When Cl6PtRb2 [Fm-3m, no. 225] is calculated with DD-r²SCANH with spin-orbit coupling, the calculated band gap is 4.5 eV.
We ran r²SCAN+U on CuFe2Li3O6 [C2/m, no. 12] and found that its energy of formation is -1.7 eV/atom.
We ran PBE on F4H3K [R-3c, no. 167] and found that its density is 1.83 g/cm³, its energy above competing phases is 1 meV/atom and its cohesive energy is 3.52 eV/atom.
We ran PBE on CoO4Ta [I4_1md, no. 109] and found that its net moment is 0.0 μB/atom.